Computed values

When SnNbBa2O6 (Fm-3m) is calculated with r2SCAN+D3(BJ)-ATM, the ΔEf is -2.75 eV per atom.

When Sr4PBiO (I4mm) is calculated with MGGAC, the average electron effective mass is 0.30 m0.

We ran PBEsol on Ba4SiGeTe4Se4 (Pm) and found that its V/N is 32.6 Å^3/atom.

We ran HSE06 on lanthanum oxyselenide (I4/mmm) (+1% biaxial (001) strain at constant perpendicular cell length) and found that its calculated bandgap energy is 3.43 eV.

When AlY3Sb4 (R3m) is calculated with BLYP, the ΔEf is -0.69 eV per atom.

When Ni5InTe (P4/mmm) is calculated with vdW-DF-C09, the electronic DOS in a window of about ±0.2 eV centered on the Fermi energy is 0.604 states/eV per atom.

When MgCa3C8 (Immm) is calculated with r2SCAN, the maximum zone-centre phonon frequency ω_max of the modelled cell is 2026 cm⁻¹.

We ran PBEsol on SrEuIr4Ge4 (Cmmm) and found that its K0 is 124 GPa.